Simulation summary

RPBE//r²SCAN+rVV10 run on clean (100) surface of TiN, inhibitor layer of butyl(dimethylamino)dimethylsilane (bound by SiMe2(nBu)(NMe2) → SiC8H20N* + ½ H2), 1.78 nm² cell (remark: r2SCAN+rVV10 missed its lab check on layers' densities and losses; this layer may not form) finished: reaction energy per added molecule from 0 to 0.6 per nm² = 1.18 eV, reaction energy per added molecule from 0.6 to 1.1 per nm² = 1.25 eV, reaction energy per added molecule from 1.1 to 1.7 per nm² = 2.01 eV, reaction energy per added molecule from 1.7 to 2.2 per nm² = 2.53 eV
BEEF-vdW on rev-vdW-DF2 geometries run on OH-terminated α-quartz SiO2(0001) with 9.7 geminal OH groups per nm², ordered monolayer of the silanetriol C2H8O3Si (O-H* + R-Si(OH)3 → O-Si(OH)2R* + H2O, R = ethyl) (remark: not checked against measurements; the silanes aren't cross-linked; a small difference, which magnifies errors) finished: ΔE per added molecule (3.25 → 4.87 molecules/nm², ΔE < 0 favorable) = -0.1 eV
optB88-vdW on rev-vdW-DF2 geometries run on hydroxylated α-Al2O3(0001) (15.3 bridging OH/nm²), ordered monolayer of the silanetriol C6H8O3Si (O-H* + R-Si(OH)3 → O-Si(OH)2R* + H2O, R = phenyl) (remark: not checked against measurements; the silanes aren't cross-linked; a small difference, which magnifies errors) finished: ΔE per added molecule (3.41 → 5.11 molecules/nm², ΔE < 0 favorable) = 1.7 eV
BEEF-vdW on rev-vdW-DF2 geometries run on clean Ta(110), ordered monolayer of the thiol C4H10S (R-SH → RS* + ½ H2, R = butyl) (remark: not checked against measurements; a small difference, which magnifies errors) finished: ΔE per added molecule (3.72 → 4.35 molecules/nm², ΔE < 0 favorable) = -2.3 eV, ΔE per added molecule (4.35 → 5.21 molecules/nm², ΔE < 0 favorable) = -1.0 eV
optB88-vdW on rev-vdW-DF2 geometries run on unmodified HfO2(-111) in the monoclinic phase, ordered monolayer of the carboxylic acid C13H26O2 (R-COOH → RCOO* + H*, R = dodecyl, H* on a surface anion) (remark: not checked against measurements; a small difference, which magnifies errors) finished: ΔE per added molecule (2.29 → 4.58 molecules/nm², ΔE < 0 favorable) = -3.1 eV
optB88-vdW on rev-vdW-DF2 geometries run on clean Cu(111), ordered monolayer of the phosphonic acid C12H24F3O3P (R-PO(OH)2 → RPO3H* + ½ H2, R = 12,12,12-trifluorododecyl) (remark: not checked against measurements; a small difference, which magnifies errors) finished: ΔE per added molecule (3.04 → 3.64 molecules/nm², ΔE < 0 favorable) = -3.2 eV, ΔE per added molecule (3.64 → 4.55 molecules/nm², ΔE < 0 favorable) = -3.1 eV
BEEF-vdW on rev-vdW-DF2 geometries run on bare monoclinic WO3(001), ordered monolayer of the carboxylic acid C7H6O2 (R-COOH → RCOO* + H*, R = phenyl, H* on a surface anion) (remark: not checked against measurements; a small difference, which magnifies errors; at one density or more, protons moved, so the layer isn't quite the equation's product) finished: ΔE per added molecule (1.84 → 3.69 molecules/nm², ΔE < 0 favorable) = -1.1 eV
rev-vdW-DF2//r²SCAN+rVV10 run on clean W(110), inhibitor layer of (dimethylamino)trimethylsilane (bound by SiMe3(NMe2) → SiC5H14N* + ½ H2), 1.48 nm² cell (remark: r2SCAN+rVV10 missed its lab check on layers' densities and losses) finished: reaction energy per added molecule from 0 to 0.7 per nm² = -1.39 eV, reaction energy per added molecule from 0.7 to 1.3 per nm² = -1.15 eV, reaction energy per added molecule from 1.3 to 2 per nm² = -1.09 eV
rev-vdW-DF2 run on clean Mo(110), ordered monolayer of the thiol C6H6S (R-SH → RS* + ½ H2, R = phenyl) (remark: not checked against measurements; a small difference, which magnifies errors) finished: ΔE per added molecule (3.58 → 4.09 molecules/nm², ΔE < 0 favorable) = -2.2 eV, ΔE per added molecule (4.09 → 4.77 molecules/nm², ΔE < 0 favorable) = -3.0 eV
optB88-vdW//r²SCAN+rVV10 run on Cl-terminated Si(100)-(2×1), one Cl per surface dimer atom, inhibitor layer of butanethiol (bound by BuSH + Cl* → C4H9S* + HCl), 1.18 nm² cell (remark: r2SCAN+rVV10 missed its lab check on layers' densities and losses; the full layer is unfavourable at 200 °C and 100 Pa; this layer may not form) finished: reaction energy per added molecule from 5.9 to 6.8 per nm² = 0.08 eV
BEEF-vdW on rev-vdW-DF2 geometries run on uncoated Cu2O(111) substrate, ordered monolayer of the thiol C11H24S (R-SH → RS* + H*, R = undecyl, H* on a surface anion) (remark: not checked against measurements; a non-stoichiometric surface may be more stable; a small difference, which magnifies errors; at one density or more, the molecules pull a cation off the surface, and may etch it; at one density or more, includes a rearrangement of the surface) finished: ΔE per added molecule (3.23 → 4.84 molecules/nm², ΔE < 0 favorable) = -1.7 eV
r²SCAN+rVV10 run on clean Pt(111), inhibitor layer of bis(dimethylamino)dimethylsilane (bound by SiMe2(NMe2)2 → SiC6H17N2* + ½ H2), 1.67 nm² cell (remark: this method missed its lab check on layers' densities and losses; another form might fill its gaps) finished: reaction energy per added molecule from 0.6 to 1.2 per nm² = -1.44 eV, reaction energy per added molecule from 1.2 to 1.8 per nm² = -0.65 eV
BEEF-vdW on rev-vdW-DF2 geometries run on β-Si3N4(0001) surface with 6.0 OH/nm² and 6.0 NH/nm², ordered monolayer of the silanetriol C11H26O3Si (O-H* + R-Si(OH)3 → O-Si(OH)2R* + H2O, R = undecyl) (remark: not checked against measurements; the silanes aren't cross-linked; a small difference, which magnifies errors) finished: ΔE per added molecule (2.00 → 4.00 molecules/nm², ΔE < 0 favorable) = -0.3 eV
rev-vdW-DF2//r²SCAN+rVV10 run on bare TiSi2 (C54) (001), inhibitor layer of aniline (bound by aniline → C6H6N* + H*), 1.57 nm² cell (remark: r2SCAN+rVV10 missed its lab check on layers' densities and losses; its electronic state is in doubt; the full layer is bonded otherwise than a lone molecule; the slab has a lower form) finished: reaction energy per added molecule from 4.5 to 5.1 per nm² = -0.49 eV
HSE06-D3(BJ)//r²SCAN+rVV10 run on hydroxylated rutile SnO2(110), with 4.7 terminal OH and 4.7 bridging OH per nm², inhibitor layer of (dimethylamino)trimethylsilane (bound by SiMe3(NMe2) + H* → SiC3H9* + C2H7N), 1.29 nm² cell (remark: r2SCAN+rVV10 missed its lab check on layers' densities and losses; this layer may not form) finished: reaction energy per added molecule from 0 to 0.8 per nm² = -0.89 eV, reaction energy per added molecule from 0.8 to 1.6 per nm² = -0.96 eV, reaction energy per added molecule from 1.6 to 2.3 per nm² = -1.00 eV, reaction energy per added molecule from 2.3 to 3.1 per nm² = 0.34 eV
rev-vdW-DF2 run on clean Ru(0001), ordered monolayer of the thiol C12H10S (R-SH → RS* + ½ H2, R = biphenyl-4-yl) (remark: not checked against measurements; a small difference, which magnifies errors) finished: ΔE per added molecule (3.17 → 3.97 molecules/nm², ΔE < 0 favorable) = -2.9 eV, ΔE per added molecule (3.97 → 4.54 molecules/nm², ΔE < 0 favorable) = -1.8 eV
rev-vdW-DF2 run on unmodified ZrO2(-111) in the monoclinic phase, ordered monolayer of the phosphonic acid C18H39O3P (R-PO(OH)2 → RPO3H* + H*, R = octadecyl, H* on a surface anion) (remark: not checked against measurements; a small difference, which magnifies errors; at one density or more, a proton has passed between the heads, so the equation gives their average form; at one density or more, protons moved, so the layer isn't quite the equation's product) finished: ΔE per added molecule (2.25 → 4.51 molecules/nm², ΔE < 0 favorable) = -3.1 eV
rev-vdW-DF2 run on pristine anatase TiO2(101), ordered monolayer of the thiol C18H38S (R-SH → RS* + H*, R = octadecyl, H* on a surface anion) (remark: not checked against measurements; a small difference, which magnifies errors; at one density or more, protons moved, so the layer isn't quite the equation's product) finished: ΔE per added molecule (2.58 → 3.45 molecules/nm², ΔE < 0 favorable) = -2.1 eV
r²SCAN+rVV10 on rev-vdW-DF2 geometries run on bare Ag(111), ordered monolayer of the carboxylic acid C13H26O2 (R-COOH → RCOO* + ½ H2, R = dodecyl) (remark: not checked against measurements; a small difference, which magnifies errors) finished: ΔE per added molecule (3.97 → 4.63 molecules/nm², ΔE < 0 favorable) = -1.3 eV, ΔE per added molecule (4.63 → 5.56 molecules/nm², ΔE < 0 favorable) = -1.9 eV
RPBE//r²SCAN+rVV10 run on clean Co(0001), inhibitor layer of ethanol (bound by EtOH → C2H5O* + ½ H2), 1.47 nm² cell (remark: r2SCAN+rVV10 missed its lab check on layers' densities and losses) finished: reaction energy per added molecule from 4.1 to 4.8 per nm² = 0.78 eV, reaction energy per added molecule from 4.8 to 5.4 per nm² = 0.83 eV, reaction energy per added molecule from 5.4 to 6.1 per nm² = 1.68 eV
rev-vdW-DF2//r²SCAN+rVV10 run on clean (100) surface of TiC, inhibitor layer of butanethiol (bound by BuSH → C4H9S* + H*), 1.21 nm² cell (remark: r2SCAN+rVV10 missed its lab check on layers' densities and losses) finished: reaction energy per added molecule from 0 to 0.8 per nm² = -1.45 eV, reaction energy per added molecule from 0.8 to 1.6 per nm² = -1.39 eV, reaction energy per added molecule from 1.6 to 2.5 per nm² = -1.09 eV, reaction energy per added molecule from 2.5 to 3.3 per nm² = -0.73 eV
optB88-vdW on rev-vdW-DF2 geometries run on clean Au(111), ordered monolayer of the phosphonic acid C8H19O3P (R-PO(OH)2 → RPO3* + H2, R = octyl) (remark: not checked against measurements; without the herringbone reconstruction; a small difference, which magnifies errors) finished: ΔE per added molecule (3.43 → 3.92 molecules/nm², ΔE < 0 favorable) = 0.1 eV, ΔE per added molecule (3.92 → 4.58 molecules/nm², ΔE < 0 favorable) = 0.4 eV